Simulation summary

Crystal; Space group; Theory; Bulk elastic modulus [GPa]
Mg₃ICl₅; P31m; r2SCAN+D3(BJ); 20
indium gallium antimonide (In₂GaSb₃); I-4m2; PET-OMat-S (machine-learned potential); 37
strontium lead titanium oxide (SrPbTi₂O₆); Fm-3m; SevenNet-0+D3(BJ) (machine-learned potential); 174
Ga₄SbAs₃; P-43m; LDA; 67
zinc cadmium sulfide (ZnCd₃S₄); P-43m; PBEsol+D3(BJ); 68
Ti5Pd3Si8; Pm; MACE-MPA-0 (machine-learned potential); 127
HfGeZrTiO8; P2; PBEsol+U; 185
indium aluminum oxide (InAlO₃); Cm; MACE-MPA-0+D3(BJ) (machine-learned potential); 166